crystal  space group  case  method  result
Ni2Al3  I4/mmm  -  LDA  near-Fermi-level density of states (DOS, window half-width ≈ 0.4 eV) 0.273 states/eV per atom
Fe2Co2Ni3Pt  Fmmm  -  r2SCAN  near-Fermi-level density of states (DOS, window half-width ≈ 0.4 eV) 0.576 states/eV per atom; spin polarisation near the Fermi level -51.47 %; isotropic shear modulus μ (Hill approximation) 94.44 GPa; VRH Young's modulus 246.3 GPa; maximum phonon frequency at Γ (simulation cell) 297.5 cm⁻¹; largest on-site spin moment 3.129 Bohr magnetons
Ni2PtAg3Bi6  R-3  -0.5% biaxial strain in the (0001) plane  HSE06  near-Fermi-level density of states (DOS, window half-width ≈ 0.4 eV) 0.302 states/eV per atom; energy relative to the unstrained structure 0.355 meV/atom; mean in-plane stress (negative in compression) -0.579 GPa
Hf3Zn2CdGa6  C2/m  -  N12  near-Fermi-level density of states (DOS, window half-width ≈ 0.4 eV) 0.295 states/eV per atom; ΔE_mix vs. P4/mmm HfZnGa2 and P4/mmm HfCdGa2 9.220 meV/atom
Au2SnTe3  Cmc21  -  LDA  near-Fermi-level density of states (DOS, window half-width ≈ 0.4 eV) 0.369 states/eV per atom
Nb6IrRh  Pm-3  -  SCAN+rVV10  near-Fermi-level density of states (DOS, window half-width ≈ 0.4 eV) 0.711 states/eV per atom; ΔE_mix vs. Pm-3n Nb3Rh and Pm-3n Nb3Ir 0.292 meV/atom
Ti5VAl2C4  P3m1  -  LDA  near-Fermi-level density of states (DOS, window half-width ≈ 0.4 eV) 0.377 states/eV per atom
TaVCu6Zn4  I4/mmm  at 15 GPa  r2SCAN  near-Fermi-level density of states (DOS, window half-width ≈ 0.4 eV) 0.446 states/eV per atom
Zr6Ti4ZnAg  I4/mmm  -  HISS  near-Fermi-level density of states (DOS, window half-width ≈ 0.4 eV) 0.793 states/eV per atom
BaPdGe3  Fmm2  -  HSE06  near-Fermi-level density of states (DOS, window half-width ≈ 0.4 eV) 0.296 states/eV per atom; maximum phonon frequency at Γ (simulation cell) 212.2 cm⁻¹
CaAuSb  Amm2  -  r2SCAN  near-Fermi-level density of states (DOS, window half-width ≈ 0.4 eV) 0.264 states/eV per atom; maximum phonon frequency at Γ (simulation cell) 188.5 cm⁻¹
PdPt2TeS4Se  P1  -  r2SCAN+D3(BJ)  near-Fermi-level density of states (DOS, window half-width ≈ 0.4 eV) 0.260 states/eV per atom; maximum phonon frequency at Γ (simulation cell) 331.8 cm⁻¹; ΔE_mix vs. R3 Pt3TeS4Se and R3 Pd3TeS4Se 4.157 meV/atom